DFT results

Formula & System & Method & Remark & IR intensity per cell with the field normal to the surface [km/mol] \\
\hline
(101)-oriented alpha-cristobalite SiO$_2$ with 4.9 Q3 Si-OH surface sites per nm² & band of the O-H stretch of hydrogen-bonded OH bonded to Si (2 modes per cell) at the reacting site before the step Hf-O-H* + ZnEt2 → Hf-O-ZnEt* + C2H6 (earlier: HfCl4 binds at O-H and loses Cl as HCl, then H2O replaces the grafted group's Cl with OH, releasing HCl (three times)), 1.6 nm² cell & rev-vdW-DF2 & not checked against measurements & 440 \\